Simulation summary

## [ZrF₃(H₂O)₅]⁺ + F⁻ ⇌ [ZrF₄(H₂O)₄] + H₂O in water
PBE0-D3(BJ)/SMD//B3LYP-D4 with 12 explicit outer waters results
remark: the same calculation in ωB97M-V/SMD missed its lab check; the method's mean absolute error on like measurements is 2.2 log units
decadic logarithm of the complexation constant at 25 °C: 7.4

## elementary step CCN* + * → C2* + N* on Al₃Ta(110) with Al termination
rev-vdW-DF2 results
length of the breaking C-N bond in the transition state: 1.86 Å
TS imaginary mode frequency with a frozen slab (absolute value): 404 1/cm
q_Bader(ads) at the TS: -3.57 e
ΔE_ZPE‡ for the forward reaction: -0.08 eV

## the hcp Ru(0001) / Al3-terminated C15 Al2Ca(111) junction, listed from the bottom up, matched at 4:1 surface cells, strained by up to 2.2%, close-packed rows parallel
DFT (PBEsol) results
remark: the same calculation in r2SCAN missed its lab check; an idealized interface
work of adhesion between lower ruthenium and upper Al₂Ca: 4.56 J m-2

## magnesium-doped tetragonal HfO₂ (space group P42/nmc) with Mg on 3.12% of its cation sites and compensating vacancies on 1.56% of its O sites, film constrained in plane to the (001) net of the polar phase, biaxially strained by -2%, own lowest-energy orientation, alloy modeled by one Hf₃₁MgO₆₃ SQS
DFT (PBEsol) results
remark: the same calculation in r2SCAN+rVV10 missed its lab check
relative energy with respect to the ferroelectric Pca2_1 film: 48.1 meV per formula unit

## Mn substituting for Ir at the Σ3 (111)[1-10] symmetric tilt grain boundary in IrAl with the CsCl structure, 1 solute atom per 0.62 nm²
RPBE results
remark: not checked against measurements; a lower, rearranged form isn't counted; the fracture surfaces are metastable
change in Griffith work of interfacial separation per solute atom (Rice-Wang, negative if embrittling), solute at the energetically preferred site on either fracture surface: -1.06 eV

## reaction of adsorbed cyclo[C(CC)CHCHC(CH₂)CHCH] with adsorbed O to adsorbed cyclo[C(CC)CHCHC(CH)CHCH] and OH on Ru(0001)
r2SCAN+rVV10//rev-vdW-DF2 results
remark: not checked against measurements
ΔE_rxn (species adsorbed separately): 0.76 eV

## zinc blende Ga₀.₇₅Sc₀.₂₅N doped with 4.17% B on the cation sites, unstressed, disorder represented by a single Ga₃₄Sc₁₂B₂N₄₈ quasirandom cell
HSE06 on r2SCAN+rVV10 geometries results
remark: not checked against measurements
valence band offset relative to the wurtzite phase (anion-aligned): -0.14 eV
lowest unoccupied level relative to that of the wurtzite phase, aligned at the anions: -0.15 eV

## diamond (carbon), oxygen in an interstitial position, electrically neutral
DFT (PBEsol) results
remark: from a small supercell, whose images affect the defect strongly
O–C distance to the 2 nearest C neighbors: 1.27 Å
force constant k of the O–C stretch (2 nearest C atoms): 56.4 eV/Å²
O–C distance (3rd to 4th nearest C atoms): 1.87 Å
O–C stretching force constant for the 3rd to 4th nearest C atoms: 13.3 eV/Å²

## pristine β-Si₃N₄(0001), C atom (in C4H11NSi; bonded to 3 H and Si) of reacted SiMe3(NMe2) (split into C4H11NSi (on N and Si), H (on N) and CH3 (on Si)), surface coverage 0.67 nm⁻²
HSE06 ΔSCF on r2SCAN+rVV10 geometries results
remark: its lab check passed, but had no case like this; the surface is metastable, as it has a lower form; other products may be lower
C 1s binding energy (referenced to the vacuum level of the adsorbate-free surface, calibrated to one measured line): 290.37 eV

## the gas-phase reaction SnMe(OMe)3 → Sn(OMe)3 + Me
a collision-limit estimate on PBE0-D3(BJ) results
remark: not checked against measurements
log10 of the upper limit to the high-pressure-limit rate constant (s⁻¹) at 200 °C: -11.4
log10 of the upper limit to the high-pressure-limit rate constant (s⁻¹) at 300 °C: -6.2
log10 of the upper limit to the high-pressure-limit rate constant (s⁻¹) at 400 °C: -2.5

## baddeleyite-type hafnium(IV) oxide, gold in an interstitial position, charge 0, spin 1/2, about C1 symmetry, nucleus: Hf with 7 O at 2.03 to 2.29 Å, 4.39 Å from the atom with the most spin
hybrid DFT (HSE06) results
remark: this charge is never the stable one
Voronoi spin population of the atom: 0.012 electrons
s-projected spin magnetization within the atom's PAW sphere: 0.001 electrons
integrated p spin density inside the atomic PAW sphere: 0.001 electrons
d-orbital spin population in the atom's PAW sphere: 0.012 electrons

## HfO₂ on SiO₂ (both amorphous), O atom (bonded to 1 Si at 1.61 Å and 1 Ti at 1.88 Å with an angle of 140°; bonded to the added Ti; 0.2 Å into the amorphous SiO2 from the interface) at Ti on Hf's site (charge -1; spin moment 1 μB; at the interface) in a stack
hybrid DFT (HSE06) results
remark: one small model of the interface; includes a wider rearrangement of the stack
O IAO charge (ground state): -0.90 e